[Boltzmann equation in r²SCAN, with Bi's mass set to 108.2] BiBO3 (No. 14), temperature: 300, mass of: Bi, mass: 108.2: average lattice thermal conductivity at room temperature (BTE, r2SCAN) with the atomic mass of one element changed = 2.18 W/mK, largest principal value of the r2SCAN BTE lattice thermal conductivity tensor at room temperature with the mass of one element artificially altered = 2.58 W/mK, lowest directional κ_L at room temperature (r2SCAN, phonon BTE, mass of one element altered) = 1.70 W/mK, lattice thermal conductivity anisotropy κ_max/κ_min at room temperature with one element's mass changed (BTE, r2SCAN) = 1.52, r2SCAN BTE isotope-pure κ_ph at room temperature, averaged over directions, with one element assigned a different mass = 2.19 W/mK, mean relative phonon linewidth at room temperature (BTE, r2SCAN, one element's mass changed) = 3.40 %
[Boltzmann equation in r²SCAN, with Y's mass set to 227] Y6IrO12 (R-3), temperature: 300, mass of: Y, mass: 227.0 (remark: without scattering by spins): average lattice thermal conductivity at room temperature (BTE, r2SCAN) with the atomic mass of one element changed = 4.51 W/mK, largest principal value of the r2SCAN BTE lattice thermal conductivity tensor at room temperature with the mass of one element artificially altered = 5.12 W/mK, lowest directional κ_L at room temperature (r2SCAN, phonon BTE, mass of one element altered) = 4.21 W/mK, lattice thermal conductivity anisotropy κ_max/κ_min at room temperature with one element's mass changed (BTE, r2SCAN) = 1.22, r2SCAN BTE isotope-pure κ_ph at room temperature, averaged over directions, with one element assigned a different mass = 4.51 W/mK, a-axis lattice thermal conductivity κ_lat at room temperature with mass substitution on one element (r2SCAN, phonon BTE) = 4.21 W/mK
[Boltzmann equation in r²SCAN, with Rb's mass set to 250] Zn3Rb2O4 (No. 15), temperature: 300, mass of: Rb, mass: 250.0: average lattice thermal conductivity at room temperature (BTE, r2SCAN) with the atomic mass of one element changed = 1.93 W/mK, largest principal value of the r2SCAN BTE lattice thermal conductivity tensor at room temperature with the mass of one element artificially altered = 2.48 W/mK, lowest directional κ_L at room temperature (r2SCAN, phonon BTE, mass of one element altered) = 1.64 W/mK, lattice thermal conductivity anisotropy κ_max/κ_min at room temperature with one element's mass changed (BTE, r2SCAN) = 1.51, r2SCAN BTE isotope-pure κ_ph at room temperature, averaged over directions, with one element assigned a different mass = 1.97 W/mK, mean relative phonon linewidth at room temperature (BTE, r2SCAN, one element's mass changed) = 2.72 %
[Boltzmann equation in r²SCAN+rVV10, with As's mass set to 209] BiAl2As (No. 122), temperature: 300, mass of: As, mass: 209.0: average lattice thermal conductivity at room temperature (BTE, r2SCAN) with the atomic mass of one element changed = 27.25 W/mK, largest principal value of the r2SCAN BTE lattice thermal conductivity tensor at room temperature with the mass of one element artificially altered = 28.68 W/mK, lowest directional κ_L at room temperature (r2SCAN, phonon BTE, mass of one element altered) = 24.40 W/mK, lattice thermal conductivity anisotropy κ_max/κ_min at room temperature with one element's mass changed (BTE, r2SCAN) = 1.18, r2SCAN BTE isotope-pure κ_ph at room temperature, averaged over directions, with one element assigned a different mass = 27.25 W/mK, mean relative phonon linewidth at room temperature (BTE, r2SCAN, one element's mass changed) = 0.31 %
[Boltzmann equation in r²SCAN, with P's mass set to 74.9] ZnLaPO (No. 129), temperature: 300, mass of: P, mass: 74.9: average lattice thermal conductivity at room temperature (BTE, r2SCAN) with the atomic mass of one element changed = 7.12 W/mK, largest principal value of the r2SCAN BTE lattice thermal conductivity tensor at room temperature with the mass of one element artificially altered = 8.88 W/mK, lowest directional κ_L at room temperature (r2SCAN, phonon BTE, mass of one element altered) = 3.61 W/mK, lattice thermal conductivity anisotropy κ_max/κ_min at room temperature with one element's mass changed (BTE, r2SCAN) = 2.46, r2SCAN BTE isotope-pure κ_ph at room temperature, averaged over directions, with one element assigned a different mass = 7.18 W/mK, mean relative phonon linewidth at room temperature (BTE, r2SCAN, one element's mass changed) = 1.73 %
[Boltzmann equation in r²SCAN, with Ru's mass set to 190.2] RuP4 (No. 14), temperature: 300, mass of: Ru, mass: 190.2: average lattice thermal conductivity at room temperature (BTE, r2SCAN) with the atomic mass of one element changed = 20.20 W/mK, largest principal value of the r2SCAN BTE lattice thermal conductivity tensor at room temperature with the mass of one element artificially altered = 22.55 W/mK, lowest directional κ_L at room temperature (r2SCAN, phonon BTE, mass of one element altered) = 16.90 W/mK, lattice thermal conductivity anisotropy κ_max/κ_min at room temperature with one element's mass changed (BTE, r2SCAN) = 1.33, r2SCAN BTE isotope-pure κ_ph at room temperature, averaged over directions, with one element assigned a different mass = 21.24 W/mK, mean relative phonon linewidth at room temperature (BTE, r2SCAN, one element's mass changed) = 0.36 %
[Boltzmann equation in r²SCAN, with La's mass set to 45] double perovskite TiMgLa2O6, temperature: 300, mass of: La, mass: 45.0: average lattice thermal conductivity at room temperature (BTE, r2SCAN) with the atomic mass of one element changed = 5.50 W/mK, largest principal value of the r2SCAN BTE lattice thermal conductivity tensor at room temperature with the mass of one element artificially altered = 6.14 W/mK, lowest directional κ_L at room temperature (r2SCAN, phonon BTE, mass of one element altered) = 5.05 W/mK, lattice thermal conductivity anisotropy κ_max/κ_min at room temperature with one element's mass changed (BTE, r2SCAN) = 1.22, r2SCAN BTE isotope-pure κ_ph at room temperature, averaged over directions, with one element assigned a different mass = 5.52 W/mK, mean relative phonon linewidth at room temperature (BTE, r2SCAN, one element's mass changed) = 2.39 %
[Boltzmann equation in r²SCAN, with S's mass set to 79] MgSO3 (R-3), temperature: 300, mass of: S, mass: 79.0: average lattice thermal conductivity at room temperature (BTE, r2SCAN) with the atomic mass of one element changed = 4.10 W/mK, largest principal value of the r2SCAN BTE lattice thermal conductivity tensor at room temperature with the mass of one element artificially altered = 4.75 W/mK, lowest directional κ_L at room temperature (r2SCAN, phonon BTE, mass of one element altered) = 3.78 W/mK, lattice thermal conductivity anisotropy κ_max/κ_min at room temperature with one element's mass changed (BTE, r2SCAN) = 1.26, r2SCAN BTE isotope-pure κ_ph at room temperature, averaged over directions, with one element assigned a different mass = 4.12 W/mK, mean relative phonon linewidth at room temperature (BTE, r2SCAN, one element's mass changed) = 2.23 %